compound  symmetry  system  functional  remark  core-level B 1s binding-energy shift (relative to the perfect crystal) [eV]
BN  F-43m  Fe on B's site, charge +1, atom: B with 4 N at 1.54 to 1.57 Å, 2.6 Å from the defect  HSE06 ΔSCF on r2SCAN geometries  such values missed their lab check, which had only other elements  0.70